First-principles data

DFT (r2SCAN) gives Ni4AuIn (No. 12) (at 2.5 GPa) a longest Au bond length in the first coordination shell of 2.731 Å and a volume change of -1.346 %.

r2SCAN+D3(BJ) gives Aurivillius-phase BaBi2Nb2O9 a formation energy per atom of -2.54 eV per atom.

DFT (PBEsol) gives LiNa2F6 (No. 150) (remark: doubtful: a missing or small moment may come from starting with too little spin, or none) an electronic density of states near the Fermi level (within about 0.2 eV) of 1.810 states/eV per atom.

hybrid DFT (HSE06) predicts that ordered ZrIrSi0.75Ge0.25 (No. 6) (-4.5% uniaxial strain along [100], other dimensions held) has an electronic density of states near the Fermi level (within about 0.4 eV) of 0.420 states/eV per atom, a strain-induced change in total energy of 38.61 meV per atom and a uniaxial tensile stress (negative in compression) of -17.75 GPa.

hybrid DFT (HSE06) gives Rb2MnCl6 (No. 225) (spins parallel) a net magnetization of 0.33 Bohr magnetons per atom.

mBEEF predicts that NbMo3 (No. 71) has an electronic density of states near the Fermi level (within about 0.2 eV) of 0.501 states/eV per atom and a mean Fermi velocity ⟨vF⟩ of 7.736 10⁵ m/s.

DFT (r2SCAN) predicts that V2TaC2 (No. 15) has an electronic density of states near the Fermi level (within about 0.2 eV) of 0.524 states/eV per atom, a polycrystalline shear modulus in the Voigt-Reuss-Hill approximation of 131.1 GPa, a polycrystalline Young's modulus (Hill) of 332.1 GPa, a polycrystalline Poisson's ratio ν (Hill average) of 0.267, a longitudinal sound velocity vl (polycrystalline) of 6.708 km s⁻¹ and an aggregate shear-wave velocity VS of 3.784 km s⁻¹.

DFT (PBEsol) predicts that TlIF6 (No. 166) has a cell volume per atom of 18.6 Å³ per atom.